Q: What does GFN1-xTB (tight binding) give for NbWS2Se2 (P3m1)?
A: The density of states N(E) averaged over approximately E_F ± 0.4 eV is 0.537 states/eV per atom.

Q: What does PBE give for Zn substituting for Al in Ti3Nb3Al2C4 (P-3m1) (16.7% Zn)?
A: The density of states N(E) averaged over approximately E_F ± 0.4 eV is 0.345 states/eV per atom.

Task: estimate the revPBE result for beta-Sn (I41/amd).
Answer: density of states N(E) averaged over approximately E_F ± 0.4 eV 0.468 states/eV per atom

Task: estimate the PBEsol result for Hf2TiN3 (I4/mmm).
Answer: density of states N(E) averaged over approximately E_F ± 0.4 eV 0.352 states/eV per atom

Q: What does revPBE give for CuCdSn2O6 (R3)?
A: The density of states N(E) averaged over approximately E_F ± 0.4 eV is 0.265 states/eV per atom, the spin polarization ratio near the Fermi energy is -85.95 % and the maximum local spin moment is 0.642 Bohr magnetons.

Task: estimate the RPBE result for ZnNiCr4Se8 (F-43m) (remark: doubtful).
Answer: density of states N(E) averaged over approximately E_F ± 0.4 eV 0.394 states/eV per atom, spin polarization ratio near the Fermi energy 77.13 % and maximum local spin moment 2.787 Bohr magnetons

Q: What does PBEsol give for Mn2CoGaN (P4/mmm)?
A: The density of states N(E) averaged over approximately E_F ± 0.4 eV is 0.878 states/eV per atom, the spin polarization ratio near the Fermi energy is -1.20 % and the maximum local spin moment is 1.405 Bohr magnetons.

Q: What does optB88-vdW give for Ni3S4 (I41/amd)?
A: The density of states N(E) averaged over approximately E_F ± 0.4 eV is 0.627 states/eV per atom.

Q: What does GFN1-xTB (tight binding) give for Cl replacing S (ClS) (next to 3 Zr) in ZrWS2Se2 (P3m1) (25% Cl substitution) (remark: doubtful: it relaxed to a cell whose proportions differ from the given one's by over 8%)?
A: The density of states N(E) averaged over approximately E_F ± 0.4 eV is 0.416 states/eV per atom.

Task: estimate the PBEsol result for a neutral Cd vacancy (VCd) (4-fold site) in CsCd4As3 (R-3m) (32-site supercell).
Answer: density of states N(E) averaged over approximately E_F ± 0.4 eV 0.319 states/eV per atom

Q: What does PBE+D4 give for α′-Ag3In (Pm-3m) (remark: doubtful)?
A: The density of states N(E) averaged over approximately E_F ± 0.4 eV is 0.340 states/eV per atom.

Q: What does r2SCAN give for As substituting for S (next to 2 Mo and 1 Re) in MoReS2Te2 (Imm2) (25% As) (remark: doubtful: the average over energy may be far from the value at the Fermi level itself, and can even change the other way)?
A: The density of states N(E) averaged over approximately E_F ± 0.4 eV is 0.509 states/eV per atom.

Q: What does r2SCAN give for Ba-122 (BaFe2As2)?
A: The density of states N(E) averaged over approximately E_F ± 0.4 eV is 0.740 states/eV per atom.

Task: estimate the PBE result for Sb replacing Sn (Sb_Sn) (site 2 of 2) in VSn2 (Fddd) (12.5% Sb substitution).
Answer: density of states N(E) averaged over approximately E_F ± 0.4 eV 0.697 states/eV per atom

Q: What does PBE give for AuCdSb (F-43m) (remark: doubtful)?
A: The density of states N(E) averaged over approximately E_F ± 0.4 eV is 0.353 states/eV per atom.

Task: estimate the r2SCAN+SOC result for a neutral Fe vacancy in Zr2Fe (I4/mcm) (24-atom cell).
Answer: density of states N(E) averaged over approximately E_F ± 0.4 eV 1.031 states/eV per atom